Calculated properties

Task: estimate the DFT (r2SCAN) result for an O atom (bonded to 3 In and 1 Ga; to 3 In without the defect; 3.69 Å from the defect) at interstitial H (charge -1; as a hydroxyl; nearest metals In at 2.6 Å, Zn at 2.6 Å, Ga at 3.0 Å, Ga at 3.0 Å and Ga at 3.1 Å) in low-density a-InGaZnO₄ (ρ = 5.24 g/cm³) (remark: such values missed their lab check; a learned potential made the glass; metals trap two of the electrons, and in HSE06 such forms are almost never as stable as charge +1).
Answer: ¹⁷O quadrupole coupling constant (C_Q) 2.21 MHz and η_Q 0.42